First-principles data

At the HSE06 hybrid DFT level, the (110) C4H8CuN4O8 surface [C2/c] (terminated by 2 H, with O beneath, from the bulk band edges) shows an ionization potential (IP) of 7.27 eV.

At the r2SCAN+rVV10 with HSE06 band edges level, As on Se's site in CsGaSe3 [P21/c] (site 4e at 0.05 0.68 0.86) shows an emission bandwidth at 300 K for electron capture by a center of charge 0 of 0.56 eV.

According to r2SCAN meta-GGA, Ag_{i} migration in ZnTe (zinc telluride) (charge state +1) (remark: this method missed its lab check) has a ΔE_m for three-dimensional migration of 0.25 eV.

According to r2SCAN with HSE06 band edges, a Mg-on-Si antisite in Cu2MgSiS4 [Pmn21] (in the growth that favours it most) has an energy of formation for net charge 0 with the electron chemical potential at the VBM of 3.42 eV, an energy of formation for net charge -1 with the electron chemical potential at the VBM of 3.60 eV and an energy of formation for net charge -2 with the electron chemical potential at the VBM of 4.24 eV.

At the r2SCAN+rVV10 with HSE06 band edges level, a P-site vacancy in Nb2PS10 [P21212] (in the growth that favours it most) (remark: further charges may be stable) shows a ΔH_f (E_F = E_VBM + E_g/2) of 1.70 eV.

At the r2SCAN meta-GGA level, the (10-11) YHf2N3 surface [P-3m1] (terminated by half a layer of Y, with N beneath) shows a surface energy γ of 1.99 J m-2.

According to r2SCAN with HSE06 band edges, H in an interstitial position in BaZnAsF [P4/nmm] (in the growth that favours it most) has a ΔH_f (E_F = E_VBM + E_g/2) of 1.41 eV.

At the r2SCAN+U level, the (110) BaCoF4 surface [Cc] (F-terminated, with Ba and F beneath, from the bulk band edges) shows a conduction band minimum below the vacuum level of 1.08 eV.

At the r2SCAN meta-GGA level, the (111) Mg3MnNi2 surface [Fd-3m] (terminated by 3 Mg, with 3 Ni beneath) shows a WF of 3.21 eV.

At the r2SCAN meta-GGA level, the (111) CuNiCr4Se8 surface [F-43m] (Cr-terminated, with Cu beneath and, on the other side, Ni-terminated, with 3 Se beneath) shows an average surface energy of 0.76 J m-2 and an average isotropic surface stress (positive = tensile) of 0.1 N/m.

At the r2SCAN with HSE06 band edges level, an O-site vacancy in TeSeO4 [Cc] (site 4a at 0.5 0.25 0.82) shows a (+2/+1) thermodynamic transition level above the valence band edge of 1.56 eV, a (+2/+1) thermodynamic transition level below the conduction band edge of 2.63 eV, a (+1/0) thermodynamic transition level above the valence band edge of 1.72 eV, a (+1/0) thermodynamic transition level below the conduction band edge of 2.47 eV, a (0/−1) thermodynamic transition level above the valence band edge of 2.87 eV and a (0/−1) thermodynamic transition level below the conduction band edge of 1.33 eV.

At the HSE06 hybrid DFT level, a defect pair of an O-site vacancy and H in an interstitial position in monoclinic hafnium oxide shows an association energy (energy cost of separating the pair) for (V_{O}–H_{i})^{+3} from V_{O}^{+2} + H_{i}^{+1} of -0.24 eV, an association energy (energy cost of separating the pair) for (V_{O}–H_{i})^{-1} from V_{O}^{0} + H_{i}^{-1} of 0.75 eV and an association energy (energy cost of separating the pair) for (V_{O}–H_{i})^{-2} from V_{O}^{-1} + H_{i}^{-1} of 0.64 eV.

At the r2SCAN+rVV10 level, the (10-1) BiSbTe3 surface [P21/m] (Te-terminated, with Te and Sb beneath) shows a calculated energy gap at the surface of 0.64 eV.

According to r2SCAN meta-GGA, the (10-10) Sr2H3I surface [P-3m1] (terminated by half a layer of HI, with SrH beneath) has a surface energy γ of 0.49 J m-2.

According to r2SCAN with HSE06 band edges, F substituting for O in MgCd2ZnO4 [Imma] (site 8h at 0 0.02 0.26, in the growth that favours it most) (remark: further charges may be stable) has an energy of formation for net charge +1 with the electron chemical potential at the VBM of -1.55 eV and an energy of formation for net charge 0 with the electron chemical potential at the VBM of 0.36 eV.

According to r2SCAN with HSE06 band edges, a S-site vacancy in Ag2HgGeSeS3 [Cm] (site 4b at 0.37 0.28 0.25, in the growth that favours it most) (remark: further charges may be stable) has an energy of formation for net charge +2 with the electron chemical potential at the VBM of 0.13 eV, an energy of formation for net charge +1 with the electron chemical potential at the VBM of 1.00 eV and an energy of formation for net charge 0 with the electron chemical potential at the VBM of 1.16 eV.